DFT results

compound	space group	theory	remark	highest zone-center phonon frequency [cm⁻¹]
Cd6Ni	R-3	SevenNet-l3i5 (machine-learned potential)	without LO-TO splitting	141